compound; symmetry; case; method; result; measured
Cr3Si; Pm-3n; -3.6% biaxial strain in the (110) plane, other dimensions held; PET-OMat-S (machine-learned potential); lowest optical phonon at the zone centre (negative if imaginary) 227.9 cm⁻¹; -
Pb2SrTe3; P-3m1, #164; -; PET-OMAD-S (machine-learned potential); lowest optical phonon at the zone centre (negative if imaginary) 46.38 cm⁻¹; -
Al4PtIr3; Pmmm, #47; -; r²SCAN; lowest optical phonon at the zone centre (negative if imaginary) 87.33 cm⁻¹; -
WZnS4; C2/c, #15; -; r2SCAN+rVV10; lowest optical phonon at the zone centre (negative if imaginary) 13.94 cm⁻¹; -
AlSeCl7; P1, #1; at 4 gigapascals; rVV10; lowest optical phonon at the zone centre (negative if imaginary) 63.13 cm⁻¹; -
SnWNbP; Imm2, #44; -; PET-OMat-S (machine-learned potential); lowest optical phonon at the zone centre (negative if imaginary) 122.3 cm⁻¹; -
Al2Cd; Fm-3m, #225; -; PET-OMat-S (machine-learned potential); lowest optical phonon at the zone centre (negative if imaginary) 190.3 cm⁻¹; -
Sr3Se2Te; P-3m1, #164; -; GGA-PBEsol; "lowest optical phonon at the zone centre (negative if imaginary) 71.43 cm⁻¹; mean electronic relative permittivity 5.758; mean linear thermal expansion coefficient at 300 K 14.77 10⁻⁶/K; thermal expansion coefficient across the c axis at 300 K 15.10 10⁻⁶/K; thermal expansion coefficient along the c axis at 300 K 14.09 10⁻⁶/K; mean Grüneisen parameter at 300 K 1.455"; -
V3NbTa; Cm, #8; -; r²SCAN; lowest optical phonon at the zone centre (negative if imaginary) 130.0 cm⁻¹; -
Zn8S6TeSe; Pm, #6; -; r²SCAN; lowest optical phonon at the zone centre (negative if imaginary) 58.95 cm⁻¹; -
VMoTa2S8; Pmm2, #25; -; r2SCAN+D3(BJ); lowest optical phonon at the zone centre (negative if imaginary) 24.89 cm⁻¹; -
Zn4YMg; Immm, #71; -; MACE-MPA-0 (machine-learned potential); lowest optical phonon at the zone centre (negative if imaginary) -52.21 cm⁻¹; -
MnTiSb; P4/nmm, #129; -; LDA; lowest optical phonon at the zone centre (negative if imaginary) 100.1 cm⁻¹; -
Tl2CsI3; P-3m1, #164; fixed CsK2I3 cell; HSE; lowest optical phonon at the zone centre (negative if imaginary) 23.46 cm⁻¹; -
ZnIn3; Pm-3m, #221; -; LDA; lowest optical phonon at the zone centre (negative if imaginary) 47.98 cm⁻¹; -
Lu2Li2STe3; C2, #5; -; GGA-PBEsol; "lowest optical phonon at the zone centre (negative if imaginary) 39.64 cm⁻¹; mean electronic relative permittivity 5.321; long-wavelength refractive index (mean over directions) 2.307"; -
SnCu4GeS6; Cm, #8; +1% equibiaxial strain in (100); GGA-PBEsol; lowest optical phonon at the zone centre (negative if imaginary) 60.72 cm⁻¹; -
SiSn; Cm, #8; at 3 gigapascals; GGA-PBEsol; lowest optical phonon at the zone centre (negative if imaginary) 28.67 cm⁻¹; -
Ti4Si3GeS4; I-42m, #121; -; GGA-PBEsol; lowest optical phonon at the zone centre (negative if imaginary) 145.4 cm⁻¹; -
In5As4Sb; I-4; +1.2% shear strain between [001] and [110]; GGA-PBEsol; lowest optical phonon at the zone centre (negative if imaginary) 52.30 cm⁻¹; -
Al3InN3As; P3m1, #156; -; GGA-PBEsol; lowest optical phonon at the zone centre (negative if imaginary) 72.11 cm⁻¹; -
Sr3GeN3; R-3, #148; -; PET-MAD-S 1.6 (machine-learned potential); "lowest optical phonon at the zone centre (negative if imaginary) 91.43 cm⁻¹; mean lattice thermal conductivity at 300 K 4.342 W/(m K); lattice thermal conductivity across the c axis at 300 K 4.564 W/(m K); lattice thermal conductivity along the c axis at 300 K 3.899 W/(m K); mean lattice thermal conductivity at 300 K with a single isotope of each element 4.359 W/(m K)"; -
MgSe; R3m, #160; uniaxially strained by +2% along [1-100]; GGA-PBEsol; "lowest optical phonon at the zone centre (negative if imaginary) 47.01 cm⁻¹; mean electronic relative permittivity 4.765; long-wavelength refractive index (mean over directions) 2.183"; "unstrained MgSe (rock salt, Fm-3m): refractive index = 2.44 (at 589 nm); unstrained MgSe (rock-salt, Fm-3m): electronic permittivity = 5.95"
NiCo2W; P4/mmm, #123; -; HSE; lowest optical phonon at the zone centre (negative if imaginary) 123.9 cm⁻¹; -